1. am-In2O3, O atom (of those within 4 Å) whose 1s level changes most at an O vacancy (charge 0): r²SCAN with half a core hole (remark: such values missed their lab check; a learned potential made the glass; most sites may ionize in a larger cell; some sites aren't minima in HSE06; some sites include a lasting rearrangement of the glass) O K-edge XAS onset energy averaged over 21 sites (at a cross section of 0.25 Mb, broadened by 1 eV, aligned to the experimental ZnO peak) 530.84 eV, minimum O K-edge absorption onset over 21 sites (cross-section threshold 0.25 Mb, 1 eV broadening, calibrated to the measured ZnO peak) 530.04 eV, O K-edge XANES onset energy (maximum across 21 sites, 0.25 Mb cross-section criterion, 1 eV broadening, energy scale aligned with the measured ZnO peak) 531.29 eV, standard deviation (1σ) of the O K-edge absorption onset over 21 sites 0.32 eV, ⟨E_onset⟩ of the O K edge (mean of 8 sites coordinated to 3 In, σ_abs = 0.25 Mb, broadening 1 eV, aligned to exp. ZnO peak) 530.74 eV, ⟨E_onset⟩ of the O K edge (mean of 13 sites coordinated to 4 In, σ_abs = 0.25 Mb, broadening 1 eV, aligned to exp. ZnO peak) 530.91 eV
2. amorphous In-Ga-Zn-O (In:Ga:Zn = 1:1:2), O atom (neighbours Ga at 1.90 Å (which has 4 O), Zn at 1.94 Å (4 O), Ga at 2.06 Å (5 O), In at 2.41 Å (5 O)), defect-free, quenched sample 8, 1 eV broadening, energy scale calibrated to ZnO's measured peak: LAK with a full core hole on r²SCAN geometries (remark: such values missed their lab check; a learned potential made the glass) photon energy at which the O K-edge absorption cross section first reaches 0.25 Mb 532.40 eV, O K-edge XAS centroid (528–548 eV) 538.40 eV, energy of the 1st of 3 peaks in the oxygen K-edge X-ray absorption spectrum 535.6 eV, O K-edge XAS peak position (peak 2 of 3) 537.9 eV, O K-edge absorption peak energy (3rd of 3 peaks) 545.4 eV
3. amorphous In-Ga-Zn-O (In:Ga:Zn = 1:4:1), O atom (neighbours Ga at 1.87 Å (which has 4 O), Ga at 1.91 Å (6 O), In at 2.02 Å (4 O)), defect-free, quenched sample 6, 1 eV broadening, energy scale calibrated to ZnO's measured peak: r²SCAN with a full core hole (remark: such values missed their lab check; a learned potential made the glass) photon energy at which the O K-edge absorption cross section first reaches 0.25 Mb 531.70 eV, O K-edge XAS centroid (528–548 eV) 539.05 eV, energy of the 1st of 5 peaks in the oxygen K-edge X-ray absorption spectrum 535.3 eV, O K-edge XAS peak position (peak 2 of 5) 536.8 eV, O K-edge absorption peak energy (3rd of 5 peaks) 538.0 eV, energy position of peak 4 of 5 in the O K-edge X-ray absorption near-edge structure 541.6 eV
4. amorphous In-Ga-Zn-O (In:Ga:Zn = 2:3:1), mean spectrum of 8 random O atoms, defect-free, quenched sample 5, 1 eV broadening, energy scale calibrated to ZnO's measured peak: r²SCAN with half a core hole (remark: such values missed their lab check; a learned potential made the glass) photon energy at which the O K-edge absorption cross section first reaches 0.25 Mb 531.92 eV, O K-edge XAS centroid (528–548 eV) 538.93 eV, energy of the 1st of 2 peaks in the oxygen K-edge X-ray absorption spectrum 534.7 eV, O K-edge XAS peak position (peak 2 of 2) 537.2 eV
5. amorphous In-Ga-Zn-O (In:Ga:Zn = 2:1:3), O atom (neighbours Ga at 1.88 Å (which has 5 O), Zn at 2.02 Å (5 O), In at 2.21 Å (6 O), In at 2.38 Å (4 O); 3.44 Å from the defect) at an O vacancy (charge 0; the missing O was bonded to 1 In, 1 Ga and 2 Zn; nearest metals Zn at 1.7 Å, In at 1.7 Å, Ga at 2.0 Å, Zn at 2.4 Å and Zn at 3.5 Å), 1 eV broadening, energy scale calibrated to ZnO's measured peak: r²SCAN with half a core hole (remark: such values missed their lab check; a learned potential made the glass; it may ionize in a larger cell; includes a lasting rearrangement of the glass) photon energy at which the O K-edge absorption cross section first reaches 0.25 Mb 531.75 eV, O K-edge XAS centroid (528–548 eV) 538.56 eV, energy of the 1st of 3 peaks in the oxygen K-edge X-ray absorption spectrum 534.3 eV, O K-edge XAS peak position (peak 2 of 3) 537.7 eV, O K-edge absorption peak energy (3rd of 3 peaks) 546.0 eV
6. a-In-Ga-O (cation ratio In:Ga = 1:2), O atom (neighbours Ga at 1.81 Å (which has 5 O), Ga at 1.87 Å (5 O), In at 2.05 Å (7 O)), defect-free, quenched sample 1, 1 eV broadening, energy scale calibrated to ZnO's measured peak: r²SCAN with a full core hole (remark: such values missed their lab check; a learned potential made the glass) photon energy at which the O K-edge absorption cross section first reaches 0.25 Mb 532.50 eV, O K-edge XAS centroid (528–548 eV) 539.11 eV, energy of the 1st of 3 peaks in the oxygen K-edge X-ray absorption spectrum 534.7 eV, O K-edge XAS peak position (peak 2 of 3) 538.6 eV, O K-edge absorption peak energy (3rd of 3 peaks) 540.8 eV
7. a-In-Zn-O (cation ratio In:Zn = 1:2), O atom (neighbours Zn at 1.96 Å (which has 4 O), Zn at 2.09 Å (4 O), In at 2.19 Å (6 O), In at 2.21 Å (6 O)), defect-free, quenched sample 3, 1 eV broadening, energy scale calibrated to ZnO's measured peak: LAK with a full core hole on r²SCAN geometries (remark: such values missed their lab check; a learned potential made the glass) photon energy at which the O K-edge absorption cross section first reaches 0.25 Mb 531.84 eV, O K-edge XAS centroid (528–548 eV) 538.42 eV, energy of the 1st of 2 peaks in the oxygen K-edge X-ray absorption spectrum 534.0 eV, O K-edge XAS peak position (peak 2 of 2) 537.2 eV
8. a-InGaZnO4 (low density, 4.75 g/cc), mean spectrum of 64 random O atoms, defect-free, 1 eV broadening, energy scale calibrated to ZnO's measured peak: r²SCAN with half a core hole (remark: such values missed their lab check; a learned potential made the glass) photon energy at which the O K-edge absorption cross section first reaches 0.25 Mb 531.72 eV, O K-edge XAS centroid (528–548 eV) 538.84 eV, O K-edge absorption peak energy (single peak) 536.4 eV
9. a-Ga-Zn-O (cation ratio Ga:Zn = 5:1), hydroxyl's O at interstitial H (charge +1): r²SCAN with a full core hole (remark: such values missed their lab check; a learned potential made the glass; some sites include a lasting rearrangement of the glass) O K-edge XAS onset energy averaged over 33 sites (at a cross section of 0.25 Mb, broadened by 1 eV, aligned to the experimental ZnO peak) 534.11 eV, minimum O K-edge absorption onset over 33 sites (cross-section threshold 0.25 Mb, 1 eV broadening, calibrated to the measured ZnO peak) 533.30 eV, O K-edge XANES onset energy (maximum across 33 sites, 0.25 Mb cross-section criterion, 1 eV broadening, energy scale aligned with the measured ZnO peak) 534.91 eV, standard deviation (1σ) of the O K-edge absorption onset over 33 sites 0.39 eV, ⟨E_onset⟩ of the O K edge (mean of 24 sites coordinated to 2 Ga, σ_abs = 0.25 Mb, broadening 1 eV, aligned to exp. ZnO peak) 534.21 eV, mean O K-edge absorption threshold energy over the 3 sites coordinated to 2 Ga and 1 Zn (defined at 0.25 Mb, 1 eV broadening, energy axis calibrated on the measured ZnO peak) 533.65 eV
10. a-In-Ga-O (cation ratio In:Ga = 1:1), O atom (neighbours Ga at 1.86 Å (which has 4 O), Ga at 1.90 Å (5 O), In at 2.10 Å (6 O)), defect-free, quenched sample 7, 1 eV broadening, energy scale calibrated to ZnO's measured peak: r²SCAN with a full core hole (remark: such values missed their lab check; a learned potential made the glass) photon energy at which the O K-edge absorption cross section first reaches 0.25 Mb 532.48 eV, O K-edge XAS centroid (528–548 eV) 538.97 eV, energy of the 1st of 2 peaks in the oxygen K-edge X-ray absorption spectrum 534.3 eV, O K-edge XAS peak position (peak 2 of 2) 538.6 eV
11. amorphous In-Ga oxide (In:Ga = 1:5), O atom (neighbours Ga at 1.96 Å (which has 4 O), Ga at 1.97 Å (4 O), In at 2.18 Å (5 O), In at 2.38 Å (6 O); 2.25 Å from the defect) at an O vacancy (charge +2; the missing O was bonded to 1 In and 2 Ga; nearest metals Ga at 2.1 Å, In at 2.3 Å, Ga at 3.1 Å, Ga at 3.5 Å and In at 3.6 Å), 1 eV broadening, energy scale calibrated to ZnO's measured peak: r²SCAN with half a core hole (remark: such values missed their lab check; a learned potential made the glass) photon energy at which the O K-edge absorption cross section first reaches 0.25 Mb 532.56 eV, O K-edge XAS centroid (528–548 eV) 538.60 eV, energy of the 1st of 3 peaks in the oxygen K-edge X-ray absorption spectrum 534.3 eV, O K-edge XAS peak position (peak 2 of 3) 536.9 eV, O K-edge absorption peak energy (3rd of 3 peaks) 540.5 eV
12. amorphous Ga-Zn oxide (Ga:Zn = 1:5), O atom (neighbours Ga at 1.84 Å (which has 4 O), Zn at 1.88 Å (4 O), Zn at 1.91 Å (4 O)), defect-free, quenched sample 4, 1 eV broadening, energy scale calibrated to ZnO's measured peak: r²SCAN with half a core hole (remark: such values missed their lab check; a learned potential made the glass) photon energy at which the O K-edge absorption cross section first reaches 0.25 Mb 532.16 eV, O K-edge XAS centroid (528–548 eV) 539.04 eV, O K-edge absorption peak energy (single peak) 536.9 eV
13. amorphous In-Zn oxide (In:Zn = 5:1), O atom (neighbours Zn at 2.00 Å (which has 5 O), Zn at 2.02 Å (4 O), Zn at 2.16 Å (5 O), In at 2.18 Å (5 O); 2.75 Å from the defect) at an O vacancy (charge 0; the missing O was bonded to 3 In; nearest metals In at 1.8 Å, In at 1.9 Å, In at 2.2 Å, Zn at 3.4 Å and Zn at 3.5 Å), 1 eV broadening, energy scale calibrated to ZnO's measured peak: LAK with a full core hole on r²SCAN geometries (remark: such values missed their lab check; a learned potential made the glass; it may ionize in a larger cell; includes a lasting rearrangement of the glass) photon energy at which the O K-edge absorption cross section first reaches 0.25 Mb 531.44 eV, O K-edge XAS centroid (528–548 eV) 538.24 eV, energy of the 1st of 3 peaks in the oxygen K-edge X-ray absorption spectrum 534.3 eV, O K-edge XAS peak position (peak 2 of 3) 537.5 eV, O K-edge absorption peak energy (3rd of 3 peaks) 541.5 eV
14. a-Ga-Zn-O (cation ratio Ga:Zn = 1:2), O atom (neighbours Ga at 1.86 Å (which has 4 O), Zn at 1.95 Å (4 O), Zn at 1.97 Å (4 O), Zn at 2.20 Å (4 O)), defect-free, quenched sample 2, 1 eV broadening, energy scale calibrated to ZnO's measured peak: r²SCAN with a full core hole (remark: such values missed their lab check; a learned potential made the glass) photon energy at which the O K-edge absorption cross section first reaches 0.25 Mb 532.50 eV, O K-edge XAS centroid (528–548 eV) 538.97 eV, energy of the 1st of 3 peaks in the oxygen K-edge X-ray absorption spectrum 534.3 eV, O K-edge XAS peak position (peak 2 of 3) 536.5 eV, O K-edge absorption peak energy (3rd of 3 peaks) 544.5 eV
15. amorphous In-Ga-Zn oxide (In:Ga:Zn = 1:3:2), O atom (neighbours Ga at 1.93 Å (which has 4 O), Zn at 2.02 Å (4 O), Zn at 2.02 Å (4 O), In at 2.11 Å (4 O); 3.98 Å from the defect) at an O vacancy (charge 0; the missing O was bonded to 1 In, 2 Ga and 1 Zn; nearest metals In at 1.6 Å, Ga at 2.0 Å, Zn at 2.1 Å, Ga at 2.2 Å and Zn at 3.6 Å), 1 eV broadening, energy scale calibrated to ZnO's measured peak: r²SCAN with half a core hole (remark: such values missed their lab check; a learned potential made the glass) photon energy at which the O K-edge absorption cross section first reaches 0.25 Mb 532.23 eV, O K-edge XAS centroid (528–548 eV) 539.10 eV, energy of the 1st of 3 peaks in the oxygen K-edge X-ray absorption spectrum 536.3 eV, O K-edge XAS peak position (peak 2 of 3) 539.9 eV, O K-edge absorption peak energy (3rd of 3 peaks) 543.7 eV
16. a-In-Ga-O (cation ratio In:Ga = 3:1), O atom (of those within 4 Å) whose 1s level changes most at an O vacancy (charge +2): r²SCAN with half a core hole (remark: such values missed their lab check; a learned potential made the glass; some sites aren't minima in HSE06; some sites include a lasting rearrangement of the glass) ⟨E_onset⟩ of the O K edge (mean of 6 sites coordinated to 3 In, σ_abs = 0.25 Mb, broadening 1 eV, aligned to exp. ZnO peak) 530.89 eV, mean O K-edge absorption threshold energy over the 6 sites coordinated to 3 In and 1 Ga (defined at 0.25 Mb, 1 eV broadening, energy axis calibrated on the measured ZnO peak) 531.73 eV, ⟨E_onset⟩ of the O K edge (mean of 8 sites coordinated to 4 In, σ_abs = 0.25 Mb, broadening 1 eV, aligned to exp. ZnO peak) 531.26 eV, O K-edge NEXAFS centroid position (528 to 548 eV, broadened by 1 eV, energy axis calibrated on the experimental ZnO peak, mean of 35 absorbing sites) 538.47 eV, lowest O K-edge XAS centroid among 35 sites (528–548 eV window, 1 eV broadening, aligned to the experimental peak of ZnO) 537.73 eV, highest of 35 site-resolved oxygen K-edge absorption centroids (taken from 528 to 548 eV, spectra broadened by 1 eV and calibrated to the experimental ZnO peak) 539.25 eV
17. a-Ga-Zn-O (cation ratio Ga:Zn = 1:1), O atom (neighbours Ga at 1.84 Å (which has 4 O), Ga at 1.86 Å (4 O), Zn at 1.98 Å (4 O)), defect-free, quenched sample 7, 1 eV broadening, energy scale calibrated to ZnO's measured peak: r²SCAN with a full core hole (remark: such values missed their lab check; a learned potential made the glass) photon energy at which the O K-edge absorption cross section first reaches 0.25 Mb 532.89 eV, O K-edge XAS centroid (528–548 eV) 538.70 eV, energy of the 1st of 2 peaks in the oxygen K-edge X-ray absorption spectrum 534.6 eV, O K-edge XAS peak position (peak 2 of 2) 536.8 eV
18. amorphous In-Ga-Zn-O (In:Ga:Zn = 2:2:1), hydroxyl's O at interstitial H (charge +1): LAK with a full core hole on r²SCAN geometries (remark: such values missed their lab check; a learned potential made the glass; some sites include a lasting rearrangement of the glass) O K-edge XAS onset energy averaged over 33 sites (at a cross section of 0.25 Mb, broadened by 1 eV, aligned to the experimental ZnO peak) 533.59 eV, minimum O K-edge absorption onset over 33 sites (cross-section threshold 0.25 Mb, 1 eV broadening, calibrated to the measured ZnO peak) 532.58 eV, O K-edge XANES onset energy (maximum across 33 sites, 0.25 Mb cross-section criterion, 1 eV broadening, energy scale aligned with the measured ZnO peak) 534.56 eV, standard deviation (1σ) of the O K-edge absorption onset over 33 sites 0.48 eV, ⟨E_onset⟩ of the O K edge (mean of 3 sites coordinated to 2 Ga, σ_abs = 0.25 Mb, broadening 1 eV, aligned to exp. ZnO peak) 534.16 eV
19. a-In-Zn-O (cation ratio In:Zn = 1:5), O atom (neighbours Zn at 1.96 Å (which has 4 O), Zn at 1.96 Å (4 O), Zn at 2.00 Å (4 O), Zn at 2.08 Å (5 O)), defect-free, quenched sample 5, 1 eV broadening, energy scale calibrated to ZnO's measured peak: r²SCAN with half a core hole (remark: such values missed their lab check; a learned potential made the glass) photon energy at which the O K-edge absorption cross section first reaches 0.25 Mb 531.99 eV, O K-edge XAS centroid (528–548 eV) 538.70 eV, energy of the 1st of 2 peaks in the oxygen K-edge X-ray absorption spectrum 535.7 eV, O K-edge XAS peak position (peak 2 of 2) 542.9 eV
20. amorphous Ga-Zn oxide (Ga:Zn = 2:1), O atom (neighbours Ga at 1.85 Å (which has 4 O), Ga at 1.94 Å (5 O), Ga at 1.99 Å (4 O), Ga at 2.25 Å (5 O)), defect-free, quenched sample 4, 1 eV broadening, energy scale calibrated to ZnO's measured peak: r²SCAN with half a core hole (remark: such values missed their lab check; a learned potential made the glass) photon energy at which the O K-edge absorption cross section first reaches 0.25 Mb 533.08 eV, O K-edge XAS centroid (528–548 eV) 539.49 eV, energy of the 1st of 4 peaks in the oxygen K-edge X-ray absorption spectrum 535.1 eV, O K-edge XAS peak position (peak 2 of 4) 538.1 eV, O K-edge absorption peak energy (3rd of 4 peaks) 539.8 eV, energy position of peak 4 of 4 in the O K-edge X-ray absorption near-edge structure 545.0 eV
21. a-In-Zn-O (cation ratio In:Zn = 1:1), O atom (neighbours Zn at 2.03 Å (which has 4 O), In at 2.18 Å (4 O), In at 2.42 Å (5 O), In at 2.42 Å (6 O); 2.07 Å from the defect) at an O vacancy (charge +2; the missing O was bonded to 1 In and 2 Zn; nearest metals Zn at 2.0 Å, Zn at 2.1 Å, In at 2.2 Å, Zn at 3.4 Å and Zn at 3.6 Å), 1 eV broadening, energy scale calibrated to ZnO's measured peak: LAK with a full core hole on r²SCAN geometries (remark: such values missed their lab check; a learned potential made the glass) photon energy at which the O K-edge absorption cross section first reaches 0.25 Mb 530.06 eV, O K-edge XAS centroid (528–548 eV) 537.67 eV, energy of the 1st of 2 peaks in the oxygen K-edge X-ray absorption spectrum 532.8 eV, O K-edge XAS peak position (peak 2 of 2) 538.4 eV
22. a-In-Zn-O (cation ratio In:Zn = 1:3), O atom (neighbours Zn at 1.96 Å (which has 4 O), Zn at 2.01 Å (4 O), Zn at 2.03 Å (4 O), In at 2.14 Å (5 O)), defect-free, quenched sample 7, 1 eV broadening, energy scale calibrated to ZnO's measured peak: r²SCAN with a full core hole (remark: such values missed their lab check; a learned potential made the glass) photon energy at which the O K-edge absorption cross section first reaches 0.25 Mb 532.05 eV, O K-edge XAS centroid (528–548 eV) 538.59 eV, energy of the 1st of 3 peaks in the oxygen K-edge X-ray absorption spectrum 534.7 eV, O K-edge XAS peak position (peak 2 of 3) 536.8 eV, O K-edge absorption peak energy (3rd of 3 peaks) 545.8 eV
23. amorphous In-Ga-Zn-O (In:Ga:Zn = 1:2:1), O atom (neighbours Ga at 1.81 Å (which has 4 O), Ga at 1.85 Å (4 O), Zn at 1.98 Å (4 O)), defect-free, quenched sample 5, rearranged to a lower form, 1 eV broadening, energy scale calibrated to ZnO's measured peak: LAK with a full core hole on r²SCAN geometries (remark: such values missed their lab check; a learned potential made the glass) photon energy at which the O K-edge absorption cross section first reaches 0.25 Mb 532.39 eV, O K-edge XAS centroid (528–548 eV) 539.00 eV, energy of the 1st of 3 peaks in the oxygen K-edge X-ray absorption spectrum 534.9 eV, O K-edge XAS peak position (peak 2 of 3) 537.4 eV, O K-edge absorption peak energy (3rd of 3 peaks) 543.6 eV
24. a-In-Ga-O (cation ratio In:Ga = 2:1), O atom (neighbours Ga at 1.84 Å (which has 4 O), In at 2.19 Å (5 O), In at 2.44 Å (5 O), In at 2.44 Å (6 O); 2.33 Å from the defect) at an O vacancy (charge 0; the missing O was bonded to 2 In and 2 Ga; nearest metals Ga at 1.6 Å, In at 2.1 Å, Ga at 2.2 Å, In at 2.4 Å and Ga at 3.4 Å), 1 eV broadening, energy scale calibrated to ZnO's measured peak: LAK with a full core hole on r²SCAN geometries (remark: such values missed their lab check; a learned potential made the glass; the structure isn't a minimum in HSE06) photon energy at which the O K-edge absorption cross section first reaches 0.25 Mb 531.08 eV, O K-edge XAS centroid (528–548 eV) 538.29 eV, energy of the 1st of 3 peaks in the oxygen K-edge X-ray absorption spectrum 532.4 eV, O K-edge XAS peak position (peak 2 of 3) 537.6 eV, O K-edge absorption peak energy (3rd of 3 peaks) 545.3 eV